1. tetragonal K2 Na1 O3 V1 (P4₂/mnm, No. 136): PBE+U calculated gap between filled and empty bands at the mesh's k-points, which can be wider than the band gap (0 if under 0.1 eV) 1.93 eV
2. orthorhombic Lu3 Mn9 Ni2 (Immm, No. 71): GGA-PBE calculated gap between filled and empty bands at the mesh's k-points, which can be wider than the band gap (0 if under 0.1 eV) 0.00 eV
3. hexagonal Si3 V1 Y1 (P6₃/mmc, No. 194): GGA-PBE calculated gap between filled and empty bands at the mesh's k-points, which can be wider than the band gap (0 if under 0.1 eV) 0.00 eV
4. monoclinic Fe3 Ni1 O16 P4 (Pm, No. 6): r²SCAN calculated gap between filled and empty bands at the mesh's k-points, which can be wider than the band gap (0 if under 0.1 eV) 0.00 eV
5. orthorhombic Hf1 Mn4 O15 Pb5 (Cmm2, No. 35): r²SCAN calculated gap between filled and empty bands at the mesh's k-points, which can be wider than the band gap (0 if under 0.1 eV) 0.00 eV
6. cubic Co7 Hf6 Zn16 (Fm3̄m, No. 225): GGA-PBE calculated gap between filled and empty bands at the mesh's k-points, which can be wider than the band gap (0 if under 0.1 eV) 0.00 eV
7. cubic Fe1 Hg1 Nd4 (F4̄3m, No. 216): GGA-PBE (remark: 4f levels left out) calculated gap between filled and empty bands at the mesh's k-points, which can be wider than the band gap (0 if under 0.1 eV) 0.00 eV
8. triclinic Cr1 K1 O8 Si3 (P1̄, No. 2): r²SCAN calculated gap between filled and empty bands at the mesh's k-points, which can be wider than the band gap (0 if under 0.1 eV) 2.14 eV
9. hexagonal Cr4 Dy9 P1 (P6₃/mmc, No. 194): GGA-PBE (remark: 4f levels left out) calculated gap between filled and empty bands at the mesh's k-points, which can be wider than the band gap (0 if under 0.1 eV) 0.00 eV
10. tetragonal Co9 Sn4 Tm1 (I4/mcm, No. 140): GGA-PBE (remark: 4f levels left out) calculated gap between filled and empty bands at the mesh's k-points, which can be wider than the band gap (0 if under 0.1 eV) 0.00 eV
11. Eu2AuAsP (Cmc21): PBE+U calculated gap between filled and empty bands at the mesh's k-points, which can be wider than the band gap (0 if under 0.1 eV) 0.00 eV
12. rhombohedral Fe17 Tb1 Tm1 (R3m, No. 160): GGA-PBE (remark: 4f levels left out) calculated gap between filled and empty bands at the mesh's k-points, which can be wider than the band gap (0 if under 0.1 eV) 0.00 eV
13. tetragonal Cr1 Cu2 Ge1 O5 (P4/nmm, No. 129): r²SCAN calculated gap between filled and empty bands at the mesh's k-points, which can be wider than the band gap (0 if under 0.1 eV) 0.00 eV
14. Mg2Co5GeC2 (P4/mbm): GGA-PBE calculated gap between filled and empty bands at the mesh's k-points, which can be wider than the band gap (0 if under 0.1 eV) 0.00 eV
15. monoclinic Li5 Mn5 Ni2 O12 (C2, No. 5): r²SCAN calculated gap between filled and empty bands at the mesh's k-points, which can be wider than the band gap (0 if under 0.1 eV) 0.60 eV
16. FeCo2WO6 (P1): PBE+U calculated gap between filled and empty bands at the mesh's k-points, which can be wider than the band gap (0 if under 0.1 eV) 1.22 eV
17. MgGd4Pt (F-43m): PBE+U calculated gap between filled and empty bands at the mesh's k-points, which can be wider than the band gap (0 if under 0.1 eV) 0.00 eV
18. monoclinic Cr1 F6 O3 V2 (Cc, No. 9): r²SCAN calculated gap between filled and empty bands at the mesh's k-points, which can be wider than the band gap (0 if under 0.1 eV) 1.11 eV
19. orthorhombic Fe2 K3 O4 (Fdd2, No. 43): r²SCAN calculated gap between filled and empty bands at the mesh's k-points, which can be wider than the band gap (0 if under 0.1 eV) 0.46 eV
20. monoclinic B4 K2 Mn1 O9 (C2, No. 5): PBE+U calculated gap between filled and empty bands at the mesh's k-points, which can be wider than the band gap (0 if under 0.1 eV) 0.95 eV
21. orthorhombic O6 V3 Zn1 (Cmmm, No. 65): r²SCAN calculated gap between filled and empty bands at the mesh's k-points, which can be wider than the band gap (0 if under 0.1 eV) 0.00 eV
22. Ni2V2Ta2O9 (P-3c1): r²SCAN calculated gap between filled and empty bands at the mesh's k-points, which can be wider than the band gap (0 if under 0.1 eV) 1.01 eV
23. TmEu2Zn4Ge4 (Immm): PBE+U (remark: 4f levels left out) calculated gap between filled and empty bands at the mesh's k-points, which can be wider than the band gap (0 if under 0.1 eV) 0.00 eV
24. Gd3B2O6F3 (C2/c): PBE+U calculated gap between filled and empty bands at the mesh's k-points, which can be wider than the band gap (0 if under 0.1 eV) 5.40 eV
25. Sr2CaCr2O7 (Cmcm): r²SCAN calculated gap between filled and empty bands at the mesh's k-points, which can be wider than the band gap (0 if under 0.1 eV) 0.00 eV
26. Ho3Fe2Si3 (Cmcm): GGA-PBE (remark: 4f levels left out) calculated gap between filled and empty bands at the mesh's k-points, which can be wider than the band gap (0 if under 0.1 eV) 0.00 eV
27. hexagonal Dy8 Ga3 Mn1 (P6₃mc, No. 186): GGA-PBE (remark: 4f levels left out) calculated gap between filled and empty bands at the mesh's k-points, which can be wider than the band gap (0 if under 0.1 eV) 0.00 eV
28. orthorhombic As1 Bi1 Fe2 O6 (Cmc2₁, No. 36): r²SCAN calculated gap between filled and empty bands at the mesh's k-points, which can be wider than the band gap (0 if under 0.1 eV) 0.81 eV
29. CdNi3O4 (P1): r²SCAN calculated gap between filled and empty bands at the mesh's k-points, which can be wider than the band gap (0 if under 0.1 eV) 0.00 eV
30. orthorhombic Mn1 P1 Si1 (Cmce, No. 64): GGA-PBE calculated gap between filled and empty bands at the mesh's k-points, which can be wider than the band gap (0 if under 0.1 eV) 0.00 eV
31. orthorhombic F7 Ni1 Rb1 Zr1 (Cmcm, No. 63): r²SCAN calculated gap between filled and empty bands at the mesh's k-points, which can be wider than the band gap (0 if under 0.1 eV) 3.06 eV
32. monoclinic Ba1 Mn2 O6 Y1 (C2/m, No. 12): PBE+U calculated gap between filled and empty bands at the mesh's k-points, which can be wider than the band gap (0 if under 0.1 eV) 0.00 eV